Calculations on the etch step HBr(g) → Br (on 2 Hf) + H (on 1 O) (HBr splitting its H-Br bond, starting over Hf and O) on adsorbate-free m-HfO2(001) (surface area of 1.06 nm² per cell) with ωB97M-V//r²SCAN+rVV10 (remark: not checked against measurements; the surface is metastable, as it has a lower form) yield an E(product) − E(separated reactants) of -1.73 eV.
Calculations on an In atom (bonded to 6 O; 2.88 Å from the defect) at interstitial H (charge -1; as a hydroxyl; nearest metals In at 2.7 Å, In at 2.7 Å, In at 2.7 Å, In at 2.8 Å and In at 2.9 Å) in indium gallium oxide (amorphous, 3 In per 1 Ga) with r²SCAN (remark: such values missed their lab check, which had only other elements; a learned potential made the glass; it may ionize in a larger cell; metals trap two of the electrons, and in HSE06 such forms are almost never as stable as charge +1) yield a ¹¹⁵In nuclear quadrupole coupling constant (C_Q) of 155 MHz and an asymmetry parameter of the nuclear quadrupole interaction of 0.85.